* BaSb2 (Cmcm): PBE magnetization M 0.00 μ_B/atom